First-principles data

r2SCAN, against HSE06's band edges predicts that a Fe_{i} center in O4SnZr (Cmmm) has a defect's deepest level, from the nearer band edge of 1.92 eV. r2SCAN+rVV10, against HSE06's band edges gives an Ag_{Cd} center in ordered CdSe0.8S0.2 (P3m1) a defect's deepest level, from the nearer band edge of 0.73 eV. r2SCAN+rVV10, against HSE06's band edges gives a Na_{Cd} center in Cd2HgS3 (Cc) a defect's deepest level, from the nearer band edge of 0.42 eV, a defect's donor level, below the conduction-band bottom of 1.11 eV and a dopant acceptor level above the valence-band top of 0.42 eV. r2SCAN+rVV10, against HSE06's band edges predicts that a Zr_{As} center in As4GeSe7 (P-3m1) has a defect's deepest level, from the nearer band edge of 0.31 eV, a Zr's donor level below the conduction-band bottom of 0.31 eV and a defect's acceptor level, above the valence-band top of 0.43 eV. r2SCAN, against HSE06's band edges predicts that interstitial P in LaNb3O9 (C2/m) has a defect's deepest level, from the nearer band edge of 1.14 eV. r2SCAN+rVV10, against HSE06's band edges predicts that a H_{i} center in AuBaErSe3 (Cmcm) (remark: 4f levels left out) has a defect's deepest level, from the nearer band edge of 0.87 eV, a defect's donor level, below the conduction-band bottom of 0.87 eV and a defect's acceptor level, above the valence-band top of 1.05 eV. r2SCAN+rVV10, against HSE06's band edges gives a B_{C} center in CN2Pb (Pnma) a defect's deepest level, from the nearer band edge of 0.44 eV and a dopant acceptor level above the valence-band top of 0.44 eV. r2SCAN, against HSE06's band edges predicts that a Ga_{i} center in low-pressure BMg3N3 has a defect's deepest level, from the nearer band edge of 1.03 eV. r2SCAN, against HSE06's band edges gives an Au_{i} center in ordered Sc0.25Ga0.75N (Cm) a defect's deepest level, from the nearer band edge of 0.55 eV. r2SCAN, against HSE06's band edges gives a Ga_{i} center in Ba2Bi2O5 (P21/c) a defect's deepest level, from the nearer band edge of 1.26 eV. r2SCAN, against HSE06's band edges gives a Mg_{i} center in O3Sc2 (R-3c) a defect's deepest level, from the nearer band edge of 1.10 eV. a hydrogen-like model (on r2SCAN+rVV10's band mass) predicts that a H_{i} center in chalcopyrite CdSb2Sn (remark: a hydrogen-like estimate) has a defect's deepest level, from the nearer band edge of 0.00 eV and a defect's donor level, below the conduction-band bottom of 0.00 eV.